DFT results

With DFT (r2SCAN), we obtain for Na3Y3TeS8 (#166) an average Bader volume per Na atom of 9.4 Å3, an average Bader volume per Y atom of 14.4 Å3, an average Bader volume per Te atom of 19.3 Å3 and an average Bader volume per S atom of 33.4 Å3.